DFT results

crystal	system	functional	remark	Zr 3d5/2 binding energy (referenced to the vacuum level of the adsorbate-free surface, calibrated to one measured line) [eV]
clean (-111)-oriented monoclinic ZrO2 surface	surface Zr atom (bonded to 6 O, and to C of the adsorbate; 1.5 Å below the adsorbate-free surface's top heavy atom) beside intact adsorbed HfCp(NMe2)3, coverage 0.75 × 10¹⁴ cm⁻²	PBEsol ΔSCF on r2SCAN+rVV10 geometries	its lab check passed, but had no case like this; its calibration, in a metal, may not carry over; less sure for a transition metal in a compound	186.37